First-principles data

r2SCAN meta-GGA predicts that ZrCoNi in Imma has a Zr 4d partial density of states at the Fermi level per eV per Zr atom of 0.81, a Co 3d partial density of states at the Fermi level per eV per Co atom of 0.78 and a Ni 3d partial density of states at the Fermi level per eV per Ni atom of 0.61.
r2SCAN+rVV10 gives Rb3Nd2TbS6 in C2/m a conduction-band effective mass along b of 0.50 m0, a conduction-band effective mass along a of 0.51 m0 and an electron effective mass perpendicular to the ab plane of 0.70 m0.
r2SCAN meta-GGA gives K8Au6O in R-3 a potassium 3p occupation number per atom of 6.0, a normalized first moment of the occupied K 3p projected density of states about the VBM of -13.81 eV, a gold 5d occupation number per atom of 9.9, a normalized first moment of the occupied Au 5d projected density of states about the VBM of -2.63 eV, an oxygen 2p occupation number per atom of 5.4 and a normalized first moment of the occupied O 2p projected density of states about the VBM of -0.13 eV.
r2SCAN+rVV10 gives ZnSO4·4H2O in P2_1/c an electron DOS mass mde of 0.49 m0, an effective density of states in the conduction band at 300 K of 8.6e+18 per cm³, an energy separation to the next conduction band of 0.78 eV, an effective mass of holes of 16 m0, a m*_DOS,h of 13 m0 and an effective density of states in the valence band at 300 K of 1.2e+21 per cm³.
r2SCAN meta-GGA predicts that Zr5TaRh6 in C2/m has a reflectance at 450 nm of 48 %, a reflectance at 550 nm of 51 %, a reflectance at 633 nm of 53 % and a reflectance at 650 nm of 53 %.
r2SCAN+U predicts that FeIn2TiO6 in P1 has an electron effective mass of 0.42 m0.
r2SCAN meta-GGA predicts that Hf2PdCu in P4/mmm has a DOS(EF) of 0.91 per eV per atom.
r2SCAN meta-GGA predicts that CaLaON in R3m has an electron DOS mass mde of 1.5 m0, an effective density of states in the conduction band at 300 K of 4.8e+19 per cm³, an energy separation to the next conduction band of 2.53 eV, an effective mass of holes of 8.4 m0, a m*_DOS,h of 23 m0 and an effective density of states in the valence band at 300 K of 2.7e+21 per cm³.
r2SCAN meta-GGA predicts that Y6PtAs2S3 in C2/m has a volume of 23 Å3/atom.
r2SCAN meta-GGA predicts that Sc5Rh in C2/m has a Rh-site Vzz of -9.26 ×10²¹ V/m² and a η of the EFG at Rh of 0.23.
r2SCAN+rVV10 gives C22H12S in P2_1 an electron effective mass of 6.30 m0.
r2SCAN+rVV10 predicts that Fr2In2As2O in C2/m has a ΔE_hull of 0.0 meV per atom, a D_calc of 6.59 g/cm³ and a formation energy with SOC of -0.915 eV per atom.
r2SCAN meta-GGA predicts that V6MoRu in Amm2 has a volume-normalised absorption cross-section of a small spherical particle in water over 400–700 nm of 9.7 μm²/μm³ and a volume-normalised absorption cross-section of a small spherical particle in water over 700–1350 nm of 3.5 μm²/μm³.
r2SCAN meta-GGA gives Ca2CeZrP4 in P2/m a computed Eg^dir of 0.29 eV.
r2SCAN meta-GGA gives FeNi14Ru in Amm2 a computed band-gap energy of 0.0 eV.
r2SCAN+rVV10 gives ordered CoSe1.5S0.5 in C2/m a maximum ρλ over the transport axes of 30.0 ×10⁻¹⁶ Ω m².